First-principles data

DFT-r2SCAN run on Sr2CaNpN4 (Fmm2) finished: electron effective mass along a = 2.6 m_0, effective electron mass in the c direction = 2.9 m_0
DFT-r2SCAN run on Fe1 K1 S3 V1 (P2₁/m) finished: me* along b = 2.6 m_0, effective electron mass in the c direction = 6.1 m_0
DFT-r2SCAN run on B2 O6 Rb1 Ta1 (Pmn2₁) finished: me* along b = 0.59 m_0, effective electron mass in the c direction = 1.3 m_0, electron effective mass along a = 2.0 m_0
DFT-r2SCAN run on Mg2 S2 Se1 Zn1 (Cmc2₁) finished: effective electron mass in the c direction = 0.23 m_0, electron effective mass along a = 0.25 m_0, me* along b = 0.25 m_0
DFT-r2SCAN run on C2 Ca1 (Immm) finished: effective electron mass in the c direction = 0.41 m_0, me* along b = 0.67 m_0, electron effective mass along a = 1.4 m_0
DFT-r2SCAN run on Al1 Li1 O8 S2 (C2/m) finished: me* along b = 0.44 m_0, electron mass 16° off the [101̄] direction = 0.64 m_0, me* at 23° from the ab-plane normal = 0.79 m_0
r2SCAN+rVV10 run on C₁₆H₂₈Cl₂Pt (P1̄) finished: electron effective mass at 19° from the b axis = 6.9 m_0, electron mass 32° off the [11̄1] direction = 14 m_0, electron mass 5° off the [101̄] direction = 18 m_0
DFT-r2SCAN run on Ca2 Ge1 S3 (Immm) finished: me* along b = 0.073 m_0, electron effective mass along a = 1.6 m_0, effective electron mass in the c direction = 9.1 m_0